DFT results

* cesium magnesium chloride (Cs2MgCl4) (I4/mmm): HSE06 computed bandgap energy 6.23 eV
* GaSi31O64 (C2): r2SCAN computed bandgap energy 0.11 eV
* In4Se5S (P1): r2SCAN computed bandgap energy 1.16 eV
* orthorhombic bismuth metasilicate (Cmc21): DD-r²SCANH with spin-orbit coupling computed bandgap energy 4.48 eV
* Y5Ge3 (P63/mcm): revTPSS computed bandgap energy 0.00 eV [lab value: band gap 0 eV (metallic, no gap)]
* Cu3SbSe4 (I-42m): r2SCAN computed bandgap energy 0.00 eV [lab value: band gap 0.31 eV (298 K)]
* AlLiTeSe (Pna21): HSE06+D3 computed bandgap energy 3.60 eV
* Pb2Mg2As3P (C2): HSE06 computed bandgap energy 0.60 eV
* hafnium zirconium nitride (Hf2ZrN4) (Cmcm): G0W0 with spin-orbit coupling computed bandgap energy 0.69 eV
* CsGaO2 (I-42d): HSE06 computed bandgap energy 4.90 eV
* Zn5SeS4 (I-4m2): DD-r²SCANH with spin-orbit coupling computed bandgap energy 3.56 eV
* ternary skutterudite Co2Ge3Se3: HSE06 computed bandgap energy 1.15 eV